First-principles data

We ran r2SCAN on the D019 Ti₃Ga (101̄0) surface in P6₃/mmc, No. 194 (TiGa termination above 2 Ti) and found that its surface energy is 2.06 J/m².

When the (010) face of rubidium platinum uranium sulfide Rb₂Pt₃US₆ in Fmmm, No. 69 (a half-occupied layer of Rb termination above Rb, from the bulk band edges) is calculated with HSE06, the electron affinity is 1.78 eV.